Calculations on CoPt2 [I41/amd] with r2SCAN yield a saturation magnetization of 0.77 T, an absolute spin polarisation at the Fermi level of 40 % and a magnetic energy difference ΔE = E_other − EFM (lowest-energy other order) of 22 meV per magnetic atom.
Calculations on Ag₂BiNi₂V₂O₈(AsO₄) [C2/c] with r²SCAN+U (remark: the magnetic order is undecided) yield a saturation magnetization of 0.00 T.
Calculations on Mo₂C₈O₂NCl₄ [Amm2] with r²SCAN+rVV10 (remark: the magnetic order is undecided) yield a saturation magnetization of 0.01 T, an absolute spin polarisation at the Fermi level of 1 % and a magnetic energy difference ΔE = E_other − EFM (lowest-energy other order) of 2 meV per magnetic atom.